Calculated properties

## clean Si(001)-2×1, band of the Si-H stretch of SiH bonded to three Si (one mode per cell) at the reacting site after the step SnH4(g) → SnH3* + H* (at neighbouring atoms of two dimers in one row (bare Si and bare Ge)), 2.4 nm² cell
DFT (PBEsol) results
remark: the product may have lower forms
mean length of the stretching bonds: 1.504 Å

## (101) surface of α-cristobalite SiO2 with 4.9 Q³ silanols/nm², band of the O-H stretch of OH bonded to Hf and Si (one mode per cell) at the reacting site after the step O-H* + Hf(OEt)4 → O-Hf(OEt)3* + EtOH, cell covering 1.6 square nanometres
DFT (PBEsol) results
remark: the product may have lower forms
mean length of the stretching bonds: 0.985 Å

## clean Si0.5Ge0.5(001)-2×1, band of the Si-H stretch of SiH3 bonded to Si (the lower in wavenumber of 2 such; one mode per cell) at the reacting site after the step Si2H6(g) → Si2H5* + H* (at the two atoms of one dimer (bare Si and bare Si)), cell covering 2.5 square nanometres
r²SCAN+rVV10 results
remark: the product may have lower forms
mean length of the stretching bonds: 1.492 Å
Cartesian force constant between the bond's two atoms (along the bond): 15.7 eV/Å²

## hydroxylated monoclinic HfO2(-111) with terminal and bridging OH densities of 2.3 and 2.3 nm⁻² respectively, band of the Hf-O stretch of OH bonded to two Hf (one mode per cell) at the reacting site after the step O-H* + MoOCl4 → O-MoOCl3* + HCl, cell covering 1.3 square nanometres
DFT (PBEsol) results
remark: other bonds also changed, which the equation doesn't show; the product may have lower forms
mean length of the stretching bonds: 2.062 Å

## OH-terminated amorphous Al2O3 (7.2 OH nm⁻²), band of the O-H stretch of hydrogen-bonded OH bonded to two Al (the lower in wavenumber of 2 such; one mode per cell) at the reacting site before the step O-H* + HfCl4 → O-HfCl3* + HCl, cell covering 1.1 square nanometres
r²SCAN+rVV10 results
remark: one small patch, and a learned potential made the glass; other bonds also changed, which the equation doesn't show
mean length of the stretching bonds: 0.981 Å
Cartesian force constant between the bond's two atoms (along the bond): 41.0 eV/Å²
hydrogen-bond length from H to O: 1.88 Å

## clean Si0.75Ge0.25(001)-2×1, band of the symmetric P-H stretch of PH2 bonded to Si (one mode per cell) at the reacting site after the step PH3(g) → PH2* + H* (at the two atoms of one dimer (bare Si and bare Si)), 2.4 nm² cell
rev-vdW-DF2 results
remark: the product may have lower forms
mean length of the stretching bonds: 1.438 Å

## amorphous InGaZnO4 with 6.9 OH per nm², band of the Ga-O stretch of OH bonded to Ga (one mode per cell) at the reacting site after the step O-SiH2(NHtBu)* + H2O → O-SiH2(OH)* + tBuNH2 (earlier: SiH2(NHtBu)2 binds at O-H and loses NHtBu as tBuNH2), 1.2 nm² cell
DFT (PBEsol) results
remark: one small patch, and a learned potential made the glass; the product may have lower forms
mean length of the stretching bonds: 1.827 Å

## a-Si3N4 with NH2 and NH surface densities of 4.3 and 4.3 nm⁻², band of the Si-N stretch of NH bonded to Hf and Si (one mode per cell) at the reacting site after the step N-H* + Hf(NMe2)4 → N-Hf(NMe2)3* + HNMe2, cell covering 1.2 square nanometres
DFT (PBEsol) results
remark: one small patch, and a learned potential made the glass; the product may have lower forms
mean length of the stretching bonds: 1.718 Å

## bare Mo(110) surface, band of the N-H stretch of NH bonded to two Mo and N (one mode per cell) at the reacting site after the step N2H4 → NHNH2* + H* (N2H4 dissociates at a bond to H), cell covering 1.1 square nanometres
rev-vdW-DF2 results
remark: the product may have lower forms
mean length of the stretching bonds: 1.029 Å

## hydroxylated m-ZrO2(001) surface at a bridging OH coverage of 7.5 nm⁻², band of the antisymmetric Zr-O stretch of OH bonded to two Zr (2 modes per cell) at the reacting site after the step O-H* + MoO2Cl2 → O-MoO2Cl* + HCl, cell covering 1.1 square nanometres
DFT (PBEsol) results
remark: the product may have lower forms
mean length of the stretching bonds: 2.099 Å

## bare W(110), band of the C-C stretch of CH bonded to two C and W (mixed with the bend of CH bonded to two C and two W; bend of CH bonded to two C and W; the highest in wavenumber of 3 such; one mode per cell) at the reacting site after the step aniline → NHPh* + H* (aniline dissociates at a bond to H), 1.1 nm² cell
DFT (PBEsol) results
remark: the product may have lower forms
mean length of the stretching bonds: 1.447 Å

## bare Ru(0001) surface, band of the antisymmetric C-H stretch of CH3 bonded to Pt (6 modes per cell) at the reacting site after the step Pt(MeCp)Me3 → C9H15Pt* + H* (Pt(MeCp)Me3 dissociates at a C-H bond of the ring's methyl), cell covering 1.0 square nanometres
rev-vdW-DF2 results
remark: the product may have lower forms
mean length of the stretching bonds: 1.101 Å

## (10-10) surface of AlN with one NH2 group bonded to each outermost aluminum and one hydrogen atom to each outermost nitrogen, band of the Al-N stretch of NH2 bonded to Al and Hf (mixed with the antisymmetric Al-N stretch of NH bonded to three Al; one mode per cell) at the reacting site after the step N-H* + HfCl4 → N-HfCl3* + HCl, cell covering 0.9 square nanometres
r²SCAN+rVV10 results
remark: the product may have lower forms
mean length of the stretching bonds: 1.901 Å

## bare Ag(111), band of the symmetric C-H stretch of CH3 bonded to N (2 modes per cell) at the reacting site after the step SiMe3(NMe2) → SiMe3* + NMe2*, 1.2 nm² cell
r²SCAN+rVV10 results
remark: the product may have lower forms
mean length of the stretching bonds: 1.102 Å
Cartesian force constant between the bond's two atoms (along the bond): 26.8 eV/Å²